DFT results

Calculations on ordered Zr<sub>0.5</sub>Ti<sub>0.5</sub>O<sub>2</sub> in P2 with r2SCAN yield a net magnetic moment of 0.0 μB per atom.

With r2SCAN, we obtain for As<sub>2</sub>Ir<sub>2</sub>OsS<sub>4</sub> in P2<sub>1</sub>/c (spin polarisation off) a density of 9.80 g/cm³ and a cohesive energy of 5.03 eV/atom.

Calculations on Lu<sub>2</sub>Mg<sub>3</sub>O<sub>6</sub> in Fddd (ion: Cu, by: interstitial, directions: 1) with a search for hops corrected in HSE06 (with a learned potential, which alone relaxed some or all structures) yield a migration barrier for interstitial Cu along the easiest path, by HSE06 of 4.36 eV.

Calculations on a (1 1 1) slab of γ2-AuZn<sub>3</sub> with r2SCAN yield a surface energy of 1.0 J/m².

Calculations on the (001) surface of Ca6Au5Sb in Immm with r2SCAN yield a surface energy of 0.6 J/m².

With RPA, on RPBE's structures, we obtain for a (0001) slab of Ni<sub>3</sub>Pd in P6<sub>3</sub>/mmc an adsorption energy of H in the RPA of -0.52 eV.

With r2SCAN, we obtain for RhCu12Ga3 in P4/mmm a shear modulus of 54 GPa and a Young's modulus of 145 GPa.

With HSE06, we obtain for Sr2GaRuO6 in I4/m a calculated least direct gap of 2.52 eV.

Calculations on Mn<sub>3</sub>O<sub>10</sub>V<sub>2</sub> in C2/m with r2SCAN+rVV10 yield a volume of 13 Å³ per atom.

Calculations on a (1 0 0) slab of chalcopyrite zinc silicon arsenide in I-42d with r2SCAN yield a surface energy of 0.9 J/m².

Calculations on Ga<sub>2</sub>SiTa in Cmmm with PBEsol yield a density of 9.45 g/cm³, an energy above competing phases of 300 meV/atom and a states at Fermi level of 0.45 per eV per atom.

With r2SCAN, we obtain for Ag<sub>3</sub>Ba<sub>2</sub>NaTe<sub>9</sub>Y<sub>3</sub> in Cmcm a calculated band gap of 0.0 eV.